Q: What does r²SCAN+rVV10 give for triclinic Re2Te3Se in P-1?
A: The energy of formation is -0.2 eV per atom.

Task: estimate the r²SCAN+rVV10 result for orthorhombic CsDyZnS3 in Cmcm.
Answer: volume 27 Å³ per atom

Task: estimate the r2SCAN result for orthorhombic Sc8Rh2Al in Imm2.
Answer: energy of formation -0.5 eV per atom

Q: What does r2SCAN give for trigonal Ta6CN2 in P-31m?
A: The interband ε2 (0.5 eV) is 22, the interband ε2 (0.75 eV) is 20, the interband ε2 (1 eV) is 26, the interband ε2 (1.25 eV) is 28, the interband ε2 (1.5 eV) is 28 and the interband ε2 (2 eV) is 23.